Compound & Space group & Case & Functional & Result \\
\hline
Ta$_3$Zr$_3$Sb$_2$ & Pmm2, No. 25 & - & GGA-PBE & formation energy per atom -0.19 eV per atom \\
zirconium diphosphide & Pnma, No. 62 & -1.5% strain applied along the [010] axis & GGA-PBEsol & elastic strain energy 2.243 meV per atom; σ$_{uniaxial}$ (tensile > 0) -2.999 GPa \\
GaAl$_2$N$_3$ & P3m1, No. 156 & (0001) biaxial strain, ε = -0.5% & GGA-PBEsol & m$_e$* 0.28 m0 \\
CuAl & P$\bar{6}$m2, No. 187 & -2.25% uniaxial deformation along [0001], cell otherwise fixed & GGA-PBE & lowest q = 0 optical phonon frequency ν$_{opt}$ (minus sign if imaginary) 184.9 cm-1 \\